## low-cristobalite SiO2 (101) facet terminated by single silanols at 4.9/nm², F atom (in FXe; bonded to Xe) of reacted XeF2 (split into FHOXe (with OH from the slab, with no bond to the surface) and F (on Si)), adsorbed at an areal density of 0.61/nm²
r²SCAN ΔSCF on r²SCAN+rVV10 geometries results
remark: its lab check passed, but had no case like this; other products may be lower
F 1s BE (vs. E_vac of the adsorbate-free surface, one-point calibration to experiment): 689.62 eV